DFT results

Calculations on a S dopant on a Ge site in ordered Si<sub>0.5</sub>Ge<sub>0.25</sub>Sn<sub>0.25</sub> in P3m1, trigonal (1 in 9) with DFT-PBEsol yield a density of states N(E) averaged over approximately E<sub>F</sub> ± 0.4 eV of 0.172 states/eV per atom.